TaGa4 (space group Im-3m) / DFT-PBEsol / atomic volume 21.4 Å³ per atom
CuIn₂NaO₄ (space group P3̄m1) / r²SCAN with independent particles and HSE06's gap, where absorption reaches 1 per μm (remark: by direct transitions alone, 2.31 eV above the indirect gap) / absorption onset (α = 1 μm⁻¹) 3.92 eV
O₂Sb₂Sr₅ (space group Pbam) / r²SCAN+rVV10 / atomic volume 27.6 Å³ per atom
Nb / DFT-r2SCAN / r2SCAN superconducting gap anisotropy on the Fermi surface 22 % / coherence length ξ of the defect-free superconductor calculated with the r2SCAN functional 16 nm / r2SCAN London penetration depth λL in the clean limit 34 nm / twice the first moment of the Eliashberg function α²F(ω) in r2SCAN 368 meV² / α²F-weighted log-average phonon energy from r2SCAN 11.0 meV
CoIn₅Lu (space group P4/mmm) / DFT-r2SCAN / ΔHf -0.24 eV per atom
SrMg2In (space group Cmcm) / DFT-r2SCAN / width of the spectral range with hyperbolic behavior 0.00 eV / chroma 1 / L* value 86 / CIE a* -1 / b* color value (+ yellow, − blue) -1 / lowest plasma energy Ep over electric-field directions 2.66 eV
Sb₂SnTe (space group R3̄m) / DFT-r2SCAN / atomic volume 30.6 Å³ per atom
Mo₃Zr (space group Pm3̄n) / DFT-r2SCAN / atomic volume 17.4 Å³ per atom